Simulation summary

BaCaAs2 (space group P-6m2) (-2% uniaxial strain along [1-100]) was studied in PET-OMat-S+D3(BJ) (machine-learned potential), where its elastic strain energy equals 1.393 meV atom⁻¹ and its σ$_{uniaxial}$ (tensile > 0) equals -0.754 GPa.
Within r2SCAN+D3(BJ)-ATM, the rubidium lithium thorium oxide Rb$_{2}$Li$_{2}$ThO$_{4}$ (space group C2/m, #12) (+0.75% biaxial strain in the (010) plane) is found to have an elastic strain energy of 0.749 meV atom⁻¹ and an average in-plane stress (tensile positive) of 0.986 GPa.
Within GGA-PBEsol, the cadmium mercury zinc selenide Cd$_{2}$HgZnSe$_{4}$ (space group Cm, #8) (-1.6% biaxial strain in the (001) plane) is found to have an elastic strain energy of 2.759 meV atom⁻¹ and an average in-plane stress (tensile positive) of -1.038 GPa.
Within r²SCAN, Hg$_{2}$Mg$_{2}$Se$_{3}$Te (space group P-4m2, #115) (+0.8% biaxial strain in the (100) plane) is found to have an elastic strain energy of 0.835 meV atom⁻¹ and an average in-plane stress (tensile positive) of 0.573 GPa.
Mo2ReSSe5 (space group Cm) (-2.4% biaxial strain in the (001) plane) was studied in rVV10 (remark: doubtful: two programs disagree under rVV10), where its elastic strain energy equals 10.90 meV atom⁻¹.
Within PBEsol+D3, the indium aluminum nitride InAlN$_{2}$ (space group R3m, #160) (-1.6% biaxial strain in the (10-10) plane) is found to have an elastic strain energy of 6.239 meV atom⁻¹ and an average in-plane stress (tensile positive) of -4.943 GPa.
La$_{2}$AgAuIn$_{2}$Ga$_{4}$ (space group C2, #5) (+1.6% biaxial strain in the (001) plane) was studied in PET-OMat-S (machine-learned potential), where its elastic strain energy equals 4.388 meV atom⁻¹ and its average in-plane stress (tensile positive) equals 1.911 GPa.
SrSi2-type BaSi$_{2}$ (-1% biaxial strain in the (111) plane) was studied in r²SCAN, where its elastic strain energy equals 2.179 meV atom⁻¹ and its average in-plane stress (tensile positive) equals -1.400 GPa.
Within PET-MAD-S 1.6 (machine-learned potential), AlBN$_{2}$ (space group P-4m2, #115) (-0.75% biaxial strain in the (110) plane) is found to have an elastic strain energy of 1.392 meV atom⁻¹ and an average in-plane stress (tensile positive) of -3.763 GPa.
the barium manganese antimonide BaMn$_{2}$Sb$_{2}$ (space group I4/mmm, #139) (+2% uniaxial strain along [100]) was studied in HSE (remark: not the ground state; doubtful), where its elastic strain energy equals 2.701 meV atom⁻¹ and its σ$_{uniaxial}$ (tensile > 0) equals 1.456 GPa.
Ca$_{2}$SSe (space group R-3m, #166) (-0.75% biaxial strain in the (0001) plane) was studied in OFR2, where its elastic strain energy equals 1.142 meV atom⁻¹ and its average in-plane stress (tensile positive) equals -0.850 GPa.
Within MACE-MPA-0 (machine-learned potential), pyrochlore Lu$_{2}$V$_{2}$O$_{7}$ (-2.4% uniaxial strain along [110]) is found to have an elastic strain energy of 4.553 meV atom⁻¹ and a σ$_{uniaxial}$ (tensile > 0) of -5.430 GPa.
GeSiC$_{2}$ (space group R3m, #160) (+3.6% shear strain between [1-100] and [0001]) was studied in PET-OMat-S (machine-learned potential), where its elastic strain energy equals 5.076 meV atom⁻¹ and its shearing stress (τ) equals 3.836 GPa.
Within WC, AlSiP (space group P3m1, #156) (-4.5% uniaxial strain along [0001]) is found to have an elastic strain energy of 20.73 meV atom⁻¹ and a σ$_{uniaxial}$ (tensile > 0) of -7.013 GPa.
Within GGA-PBEsol, ZnHgSeTe (space group P3m1, #156) (-1.5% biaxial strain in the (001) plane) is found to have an elastic strain energy of 3.472 meV atom⁻¹ and an average in-plane stress (tensile positive) of -1.333 GPa.
HfSiO$_{4}$ (space group I4$_{1}$/amd, #141) (-1% biaxial strain in the (100) plane) was studied in LDA, where its elastic strain energy equals 4.179 meV atom⁻¹ and its average in-plane stress (tensile positive) equals -6.196 GPa.